Simulation summary

SnSi3C2Ge2 (space group C2), neutral Si vacancy (site 2 of 2), 32-atom cell
functional: PBEsol
calculated gap between filled and empty levels: 0.000 eV

KHBr2 (space group P63/mmc, #194), (11-20) surface plane, slab thickness = 12.8 Å
functional: HSE06
calculated band gap: 5.50 eV

Mn2FePdCoNi (space group I4mm, #107)
functional: r2SCAN+rVV10
remark: doubtful: it includes the strain energy of another functional's geometry
energy of mixing from Mn2FePdNi2 and Mn2FePdCo2 in the P4mm structure: 0.619 meV/atom

Fe3Te8 (space group R-3, #148), Cr_Fe, sublattice concentration 1/9
functional: r²SCAN
lattice constant a: 9.265 Å
lattice constant c: 11.07 Å
mean distance from the doped site to its 6 nearest neighbours: 2.747 Å
change in volume per atom: 1.509 %